{"compound": "SiH2I2 adsorbed on bare Ge(100), with buckled dimers (p(2×2))", "system": "coverage 0.78 per nm², reacted: split into SiH2I (on Ge) and I (on Ge), 1 I-Si bond opened", "method": "r²SCAN+rVV10", "Bader net charge of the original adsorbate [e]": -0.28, "vacuum-level change caused by the adsorbate [eV]": -0.10}
{"compound": "Br2 on the bare tungsten (110) surface", "system": "coverage 0.88 per nm², reacted: split into 2 × Br (on W), 1 Br-Br bond opened", "method": "r²SCAN+rVV10", "Bader net charge of the original adsorbate [e]": -1.08, "adsorption-induced work function change [eV]": -0.39}
{"compound": "clean AlN(10-10) with adsorbed H2O", "system": "coverage 1.08 per nm², reacted: split into OH (on Al) and H (on N), 1 O-H bond opened", "method": "r²SCAN+rVV10", "Bader net charge of the original adsorbate [e]": -0.50, "vacuum-level change caused by the adsorbate [eV]": 0.30}
{"compound": "HF on the bare (11-20) face of 4H-SiC", "system": "coverage 0.93 per nm², reacted: split into F (on Si) and H (on C), 1 F-H bond opened", "method": "r²SCAN+rVV10", "Bader net charge of the original adsorbate [e]": -0.84, "vacuum-level change caused by the adsorbate [eV]": 0.04}
{"compound": "AlMe3 adsorbed on bare β-Si3N4(10-10)", "system": "coverage 0.76 per nm², reacted: split into AlCH3 (on N) and 2 × CH3 (on Si), 2 Al-C bonds opened", "method": "r²SCAN+rVV10", "Bader net charge of the original adsorbate [e]": 0.27, "vacuum-level change caused by the adsorbate [eV]": -0.88}
{"compound": "GaMe3 adsorbed on bare Pt(111)", "system": "coverage 0.94 per nm², reacted: split into GaCH3 (on Pt) and 2 × CH3 (on Pt), 2 Ga-C bonds opened", "method": "r²SCAN+rVV10", "Bader net charge of the original adsorbate [e]": 0.68, "adsorption-induced work function change [eV]": -0.99}
{"compound": "ClF3 on the bare molybdenum (110) surface", "system": "coverage 0.89 per nm², reacted: split into Cl (on Mo) and 3 × F (on Mo), 3 Cl-F bonds opened", "method": "r²SCAN+rVV10", "Bader net charge of the original adsorbate [e]": -2.89, "adsorption-induced work function change [eV]": -0.06}
{"compound": "SiH4/W2N(001) (clean surface, tetragonal β-Mo2N-type phase)", "system": "coverage 0.68 per nm², reacted: split into SiH (on W) and 3 × H (on W), 3 Si-H bonds opened", "method": "r²SCAN+rVV10", "remark": "the surface is metastable, as it has a lower form", "Bader net charge of the original adsorbate [e]": -0.95, "adsorption-induced work function change [eV]": 0.25}